[optB88-vdW] (11-20) rhombohedral ordered SnS0.5Se0.5 surface (R-3m), slab thickness = 6.2 Å: calculated band gap = 0.00 eV
[r2SCAN meta-GGA] Pt3Rh5 (I4/mmm): calculated band gap = 0.00 eV